| compound | case | theory | remark | initial-state O 1s binding-energy shift (relative to its element's mean in the defect-free film) [eV] | initial-state O 1s binding-energy shift (relative to the same atom without the defect) [eV] |
|---|---|---|---|---|---|
| amorphous InGaZnO4 of low density (4.75 g/cm³) | O atom (bonded to 2 In and 1 Ga; 3.24 Å from the defect) at an O vacancy holding one H (charge -1; as H on metal; the missing O was bonded to 2 In and 1 Zn; nearest metals In at 2.1 Å, In at 2.1 Å, Zn at 2.2 Å, Zn at 2.7 Å and Zn at 3.6 Å) | DFT (r2SCAN) | not checked against measurements; a learned potential made the glass; metals trap two of the electrons, and in HSE06 such forms are almost never as stable as charge +1; without the cell's charged background, about 0.2 eV higher per unit of positive charge; with the core hole its sign may differ | 0.06 | -0.40 |